When HfCrF₆ (I4/mmm, tetragonal) (at 3 gigapascals) is calculated with SevenNet-0 (machine-learned potential), the atomic volume is 17.1 A^3/atom.

When C₁₁H₂₄Cl₆Al₂Te₂ (P-1, triclinic) is calculated with r2SCAN+D3(BJ), the atomic volume is 13.0 A^3/atom.

When Sr3Fe2PbO9 (P-3m1) is calculated with DFT (PBEsol), the atomic volume is 12.3 A^3/atom.

We ran r2SCAN meta-GGA on Pb4Si7C (P3m1) and found that its atomic volume is 24.7 A^3/atom.